the aqueous cleavage of the Si-O bond of SiF3-OAs(OH)2 (a cluster model of arsenic-doped oxide) by F⁻ (3 additional explicit H₂O, etchant at 1 mol L⁻¹, associative reaction path) was studied in LC-ωPBE-D3(BJ)/SMD//B3LYP-D4 (remark: this method missed its lab check), where its ΔG(INT3, adduct) vs. separated reactants at 25 °C equals -6.1 kJ mol⁻¹, its G(TS4) − G(separated reactants) for Si-O cleavage at 25 °C equals -0.9 kJ mol⁻¹ and its free energy of the product complex with respect to the isolated reactants at 25 °C equals -22.1 kJ mol⁻¹.

Within optB88-vdW//rev-vdW-DF2, the reaction Si(CH3)3* → Si(CH3)2* + CH3* on Mo(110) (remark: not checked against measurements) is found to have a reaction energy relative to isolated adsorbed species, without coadsorbate interactions of -0.31 eV.

wurtzite Al0.75Sc0.25N with La on 8.33% of the cation sites (stress-free, one quasi-random Al32Sc12La4N48 cell) was studied in r2SCAN+rVV10, where its longitudinal acoustic velocity along c (open circuit) equals 8.48 km/s.

an O vacancy with added H near the interface of amorphous HfO2 on amorphous In3GaZn2O8 (2.9 Å into the amorphous In3GaZn2O8 from interface 1) was studied in TASK (remark: one site in one model; shallow levels aren't counted; the passivant doesn't stay bonded at the defect; includes a wider rearrangement of the stack; its depth differs with its charge), where its thermodynamically stable charge state with E_F at the valence band maximum of amorphous In₃GaZn₂O₈ equals 3 e and its stable charge q with the Fermi energy at the amorphous In₃GaZn₂O₈ conduction-band edge equals 1 e.

the Σ3 (111)[1-10] symmetric tilt grain boundary in rock-salt HfN was studied in r2SCAN (remark: not checked against measurements), where its grain boundary energy equals -0.118 J m⁻² and its area-normalised excess volume equals 0.10 Å.

Within scalar-relativistic MP2, the isolated neutral P–Ag diatomic system (lowest-energy state found, with respect to the isolated atoms) (remark: not checked against measurements) is found to have a potential energy of interaction with the atoms 0.25 Å apart of 7623.0 eV, a potential energy of interaction with the atoms 0.3 Å apart of 5058.0 eV, a potential energy of interaction with the atoms 0.35 Å apart of 3519.6 eV, a potential energy of interaction with the atoms 0.4 Å apart of 2468.8 eV, a potential energy of interaction with the atoms 0.45 Å apart of 1767.2 eV and a potential energy of interaction with the atoms 0.5 Å apart of 1298.4 eV.

the surface reaction Mo(HCl)(NH₂)(ads) → Mo(NH₂)(ads) + HCl(ads) on Mo/N-terminated β-Mo₂N(001) was studied in optB88-vdW//rev-vdW-DF2 (remark: this method puts whole depositions too far uphill), where its reaction energy relative to isolated adsorbed species, without coadsorbate interactions equals 0.03 eV.

Within rev-vdW-DF2//r2SCAN+rVV10, the reaction SiH2CH3* → SiH2* + CH3* (decomposition of an adsorbed fragment; the group's CH3 moves to a surface Si atom that is three or more bonds from its site, and its Si atom bonds to a surface Ge atom that is two bonds from its site) at the two atoms of one dimer (Si-SiH2CH3 and Si-H) on otherwise adsorbate-free Si₀.₅Ge₀.₅(001) 2×1 surface, epitaxially strained to Si (−2.0%) (in-plane supercell area 2.36 nm²) (remark: not checked against measurements; one random arrangement of the alloy) is found to have a ΔE_r (product at best site found) of -0.30 eV.

Be-doped rock-salt MgO (2 Be replacing Mg in 16 formula units) (one quasi-random cell, (111) film clamped to the lattice of TiN, space group P1, pseudocubic axes a ≤ b ≤ c, single domain at 0 K and fixed strain) was studied in PBEsol (remark: the same calculation in r2SCAN+rVV10 missed its lab check; r2SCAN+rVV10 misses the rise in permittivity seen in real (Be,Mg)O films), where its smallest principal value of the zero-frequency dielectric tensor equals 9.82, its intermediate principal component of the diagonalized static dielectric tensor equals 10.5 and its ε_static (largest eigenvalue) equals 11.0.

Within r2SCAN, Lu/Ta co-doped tetragonal ZrO₂ (P42/nmc) with 3.12% Lu and 3.12% Ta on the cation sites (σ = 0, single SQS configuration, Zr₃₀LuTaO₆₄) (remark: not checked against measurements) is found to have a mean electronic dielectric constant of 5.06.

Within r2SCAN+rVV10, Sb on Se's site in α-GeSe (Pnma) is found to have a number of unpaired electrons (q = +1) of 0.0, a number of unpaired electrons (q = 0) of 1, a number of unpaired electrons (q = -1) of 0.0 and a local magnetic moment on the Sb atom in charge state 0, within its PAW sphere of 0.15 Bohr magnetons.

Within r2SCAN, an In atom (neighbours O at 2.11, 2.20, 2.22 and 2.49 Å; nearest metal Zn at 2.80 Å; 3.05 Å from the defect) with the most spin in its sphere at an O vacancy holding one H (charge 0; as H on metal; the missing O was bonded to 2 In and 2 Zn; nearest metals Zn at 1.7 Å, Zn at 1.7 Å, In at 2.7 Å, Ga at 3.0 Å and In at 3.2 Å) in amorphous InGaZnO4 (cooled at 270 K/ps) (remark: a learned potential made the glass; the structure isn't a minimum in HSE06; it may ionize in a larger cell; this form is never the stable one in HSE06) is found to have a s-projected atomic spin population (PAW sphere) of 0.178 electrons, a p-projected spin density integrated over the atomic PAW sphere of 0.078 electrons and a local d spin magnetization in the PAW sphere of 0.000 electrons.

An ordered monolayer of the thiol C4H10S (R-SH → RS* + H*, R = butyl, H* on a surface anion) on unfunctionalized Cu₂O(111) (areal density 4.84 nm⁻², 3-molecule supercell) was studied in BEEF-vdW on rev-vdW-DF2 geometries (remark: not checked against measurements; a non-stoichiometric surface may be more stable; the molecules pull a cation off the surface, and may etch it), where its per-molecule reaction energy ΔE_r (from the uncoated surface and gaseous reactant, ΔE_r < 0 favorable) equals -1.66 eV.

Within r2SCAN, an O atom (bonded to 2 In and 1 Zn; 2.47 Å from the defect) at an O vacancy (charge +2; the missing O was bonded to 2 In and 2 Zn; nearest metals In at 2.2 Å, Zn at 2.2 Å, Zn at 2.2 Å, In at 2.3 Å and Zn at 3.6 Å) in amorphous In-Ga-Zn oxide (In:Ga:Zn = 5:1:6) (remark: not checked against measurements; a learned potential made the glass; includes a lasting rearrangement of the glass; without the cell's charged background, about 0.2 eV higher per unit of positive charge; with the core hole its sign may differ) is found to have an initial-state O 1s core-level binding energy shift relative to the O average in the defect-free film of 0.21 eV and a change in the atom's initial-state O 1s binding energy on introducing the defect of 0.58 eV.

A vacancy of La next to a vacancy of O in hexagonal La2O3 (P-3m1) (charge -2, spin 1/2, on the O site with 4 La at a mean 2.39 Å, about Cs symmetry, nucleus: La with 6 O at 2.31 to 2.83 Å, with the most spin) was studied in DD-PBE0 on HSE06 geometries (remark: the isotropic part lacks core polarization), where its isotropic part of the ¹³⁹La hyperfine tensor equals 366 MHz and its ¹³⁹La dipolar hyperfine term A_dip (A∥ = A_iso + 2A_dip) equals 8.96 MHz.

Within r2SCAN, the Mg_Al-O_i pair in Al (Fm3̄m) (supercell of 108 sites, pair distance 4.39 Å, 1 shared host neighbour, O with 4 neighbouring Al) is found to have an excess relaxation volume of the pair over the two separated defects combined of 0.4 Å^3, a greatest distance moved by a host atom of 0.15 Å, a partial charge on magnesium from Bader analysis of 1.50 e, a minimum Mg-Al distance of 2.77 Å, an off-center displacement of Mg of 0.03 Å and a partial charge on oxygen from Bader analysis of -1.86 e.